First-principles data

With revPBE, we obtain for ZnMgSi2O6 [R3, rhombohedral] (on the lattice of MgZnGe2O6) a hole eff. mass (directional harmonic avg.) of 1.899 m0.

With DFT (PBEsol), we obtain for Pd2SrAs2 [I4/mmm, tetragonal] (+2% biaxial strain in the (001) plane) an energy difference ΔE with respect to the unstrained lattice of 5.273 meV per atom and an average in-plane stress (σxx + σyy)/2 (tensile > 0) of 2.359 GPa.